Simulation summary

Task: estimate the r2SCAN+rVV10 result for the (101) surface of Cu4SiP8 (I41/a).
Answer: surface energy 1.05 J/m²